First-principles data

When a sheet of TiP$_2$O$_6$F$_2$ (P$\bar{3}$m1) (1 layer thick) is calculated with r2SCAN+D3(BJ), the direction-averaged hole mass m$_h$ (harmonic mean) is 1.300 m0.
When NiVO$_4$ (C2/c) is calculated with r²SCAN (remark: doubtful), the direction-averaged hole mass m$_h$ (harmonic mean) is 2.482 m0.